Crystal & Space group & Case & Theory & Remark & Result \\
\hline
InScSe3 & - & sheet & DFT-PBEsol & doubtful & ionization potential 5.92 eV \\
hexagonal Li$_{6}$NAs & P$\bar{6}$m2, hexagonal & - & DFT-PBEsol & doubtful: the gap is so narrow that the bands may be inverted & hole mass (harmonic mean over directions) 0.428 m_e \\
hexagonal TiZrSi$_{2}$ & P$\bar{6}$m2, hexagonal & - & PET-OMAD-S (machine-learned potential) & - & lowest optical phonon at the zone centre (negative if imaginary) 208.6 cm⁻¹ \\
rhombohedral Fe$_{3}$CrO$_{6}$ & R3, rhombohedral & +1% biaxial strain parallel to (0001) & DFT-PBE & - & net magnetic moment 0.20 μB per atom \\